DFT results

* otherwise H-covered Si(001)-2×1, gain peak (mostly the Si-H stretch of SiH bonded to three Si) in the infrared difference spectrum (after less before, reacting groups only, field normal to the surface, 20 cm-1 line width) of the step Si2H6(g) → Si2H5* + H* (at the two atoms of one dimer (bare Si and bare Si)), 2.4 nm² cell: r2SCAN+rVV10 (remark: not checked against measurements; this method's intensities are noisy on Si and Ge, and weak ones by twofold or more; the product may have lower forms) IR intensity gain per cell, expressed as a single line of equal peak height 11 km/mol
* SiO$_{2}$(101) (α-cristobalite, 4.9 single silanols/nm²), gain peak (mostly the O-H stretch of hydrogen-bonded OH bonded to Si) in the infrared difference spectrum (after less before, reacting groups only, field normal to the surface, 20 cm-1 line width) of the step O-H* + SiMe2(NMe2)2 → O-SiMe2(NMe2)* + HNMe2, cell area 1.6 nm²: r2SCAN+rVV10 (remark: not checked against measurements; the product may have lower forms) IR intensity gain per cell, expressed as a single line of equal peak height 1200 km/mol